First-principles data

At the DFT-r2SCAN level, monoclinic Cu5Ag2 [C2/c] shows an average of the 12 shortest interatomic distances from the Ag site of 2.685 Å.

According to DFT-r2SCAN, monoclinic Ni3Ag7 [C2/m] has an average of the 12 shortest interatomic distances from the Ag site of 2.786 Å.

According to DFT-r2SCAN, monoclinic Cu7Ag3 [C2/m] has an average of the 12 shortest interatomic distances from the Ag site of 2.668 Å.